We ran rev-vdW-DF2 on the band of the O-H stretch of hydrogen-bonded OH bonded to Si (one mode per cell) at the reacting site before the step O-MoCl4* + N2H4 → O-MoCl3(NHNH2)* + HCl (earlier: MoCl5 binds at O-H and loses Cl as HCl) on α-cristobalite SiO$_2$(101) slab bearing 4.9 single silanols (≡Si-OH) per square nanometer of surface (cell area 1.6 nm²) (remark: not checked against measurements) and found that its per-cell infrared absorption intensity for light polarized normal to the surface is 73 km/mol.
We ran r2SCAN+rVV10 on the band of the Sn-H stretch of SnH3 bonded to Si (one mode per cell) at the reacting site after the step SnH4(g) → SnH3* + H* (at two bonded surface atoms (bare Si and bare Si)) on otherwise H-saturated Si(110) surface (cell area 1.3 nm²) (remark: not checked against measurements; the product may have lower forms) and found that its per-cell infrared absorption intensity for light polarized normal to the surface is 0.8 km/mol.
We ran rev-vdW-DF2 on the band of the torsion of CH3 bonded to N (mixed with the skeletal bend at Hf bonded to three N and O; 3 modes per cell) at the reacting site after the step O-H* + Hf(NMe2)4 → O-Hf(NMe2)3* + HNMe2 on (0001) surface of β-Si$_3$N$_4$ bearing 6.0 OH and 6.0 NH per square nanometer (cell area 1.5 nm²) (remark: not checked against measurements; the product may have lower forms; less sure, as it couples to atoms that were held) and found that its per-cell infrared absorption intensity for light polarized normal to the surface is 28 km/mol.